the reaction Al(N(CH3)2)(Me-amd)* → Al(Me-amd)* + N(CH3)2* on Al-terminated Ni2Al3(10-11) (Me-amd: N,N'-dimethylacetamidinate) was studied in optB88-vdW//rev-vdW-DF2 (remark: the same calculation in rev-vdW-DF2 missed its lab check), where its intrinsic activation energy of the surface step, from the adsorbed reactant equals 0.67 eV.
Within RPBE//rev-vdW-DF2, the reaction Ru(C6H6)(chd)* → Ru(chd)* + C6H6* on Ru(10-15) precovered with 5.9 NH per nm² (1.69 nm² cell, chd: 1,3-cyclohexadiene) (remark: the layer rearranges into a higher form than its reference, and a lower one may exist; the search may have missed a lower arrangement of the layer; the reactant is unbound in this method, so this means little) is found to have an intrinsic activation energy of the surface step, from the adsorbed reactant of 0.64 eV.
Within optB88-vdW//rev-vdW-DF2, the reaction Rh(acac)3* → Rh(CH<sub>3</sub>C(O)CHC(CH<sub>2</sub>)O)(acac)2* + H* on Rh(211) predosed with 5.6 Al per nm² (1.78 nm² cell, acac: acetylacetonate) (remark: the same calculation in rev-vdW-DF2 missed its lab check on clean surfaces' barriers) is found to have an intrinsic activation energy of the surface step, from the adsorbed reactant of 0.49 eV, a transition-state energy referenced to the vapour-phase reactant of -2.57 eV and a ΔE<sub>a</sub>,app (covered − clean), with gas-phase reference states of -0.21 eV.
Within rev-vdW-DF2, Ru(CO)<sub>2</sub>* dissociation into Ru(CO)* and CO* on the Al/Ru-terminated RuAl(110) surface (remark: this method missed its lab check) is found to have an intrinsic activation energy of the surface step, from the adsorbed reactant of 0.37 eV.